Computed values

compound; space group; theory; result
SrPaCl6; R-3; r²SCAN+rVV10; elastic constant C15 -3.8 GPa
orthorhombic Ti2PtCu3 intermetallic; Fddd, orthorhombic; r2SCAN; "real part of the dielectric function at 633 nm 4.3; imaginary part of the dielectric constant at a wavelength of 633 nm 22"